Simulation summary

Pt4NiCu4, (001) film, about 7 Å thick (on the ordered crystal's own axes), with Li for the outermost Cu by DFT (PBEsol) -> density of states within about 0.2 eV of the Fermi energy 0.919 states/eV per atom